First-principles data

perovskite phase of SrGeO$_{3}$, stress-free, space group Pm-3m, pseudocubic axes a ≤ b ≤ c by r2SCAN+rVV10 (remark: this method missed its lab check; its symmetry isn't settled; the gap is narrow, which makes responses unsure) -> soft-mode share of the ionic permittivity along a 0.16, soft-mode share of the ionic permittivity along b 0.16, soft-mode share of the ionic permittivity along c 0.17